DFT results

Ta3NbSe8, sheet; rSCAN; average DOS within approximately ±0.4 eV of the Fermi level: 0.605 states/eV per atom
IrNiSi2 (Pmn2_1), Pt_Ni center, with 12.5% platinum; PBE; average DOS within approximately ±0.4 eV of the Fermi level: 0.209 states/eV per atom
AgInTe2 (R-3m); LDA; average DOS within approximately ±0.4 eV of the Fermi level: 0.481 states/eV per atom
NbWSe4 (C2/m); rev-vdW-DF2; average DOS within approximately ±0.4 eV of the Fermi level: 0.512 states/eV per atom
MoAl5 (P6_322), v_Al[0] center (site 3 of 3), 36-atom host supercell; r2SCAN; average DOS within approximately ±0.4 eV of the Fermi level: 0.268 states/eV per atom
Pt2CuAl (P4/mmm), neutral Pt vacancy, 32-atom cell; PBE; average DOS within approximately ±0.4 eV of the Fermi level: 0.243 states/eV per atom
RuNi2Si6 (Immm), Ru_i[0] center, 36-atom host supercell; PBEsol; average DOS within approximately ±0.4 eV of the Fermi level: 0.233 states/eV per atom
RbHg4As3 (P4/mmm); WC; average DOS within approximately ±0.4 eV of the Fermi level: 0.383 states/eV per atom
simple cubic Ge (Pm-3m), Si substituting for Ge, 1 in 32; PBEsol; average DOS within approximately ±0.4 eV of the Fermi level: 0.463 states/eV per atom
TaWCN (Pmm2), v_W[0] center, 32-atom host supercell; rSCAN; average DOS within approximately ±0.4 eV of the Fermi level: 0.244 states/eV per atom
C15 HfFe2; rev-vdW-DF2; average DOS within approximately ±0.4 eV of the Fermi level: 0.875 states/eV per atom; near-EF spin polarization: -10.26 %; maximum local spin moment: 1.825 μB
Co3NiSi8 (I4/mmm), Co_i[0] center, 24-atom host supercell; r2SCAN; average DOS within approximately ±0.4 eV of the Fermi level: 0.215 states/eV per atom
ZrV2 (I41/amd), Hf substituting for Zr, under -1.2% of biaxial strain in the (001) plane, 1 in 8; r2SCAN; average DOS within approximately ±0.4 eV of the Fermi level: 1.750 states/eV per atom
CdNiS2 (P3m1), Ga_Cd center, with 25% gallium; PBE (remark: doubtful: the average over energy may be far from the value at the Fermi level itself, and can even change the other way); average DOS within approximately ±0.4 eV of the Fermi level: 0.678 states/eV per atom; near-EF spin polarization: -41.38 %
NbC (I4/mmm), S_C center, doped with 25% sulfur and biaxially strained by +1.6% in the (001) plane; rSCAN; average DOS within approximately ±0.4 eV of the Fermi level: 0.429 states/eV per atom
La3Al11 (C2/m); PBEsol; average DOS within approximately ±0.4 eV of the Fermi level: 0.360 states/eV per atom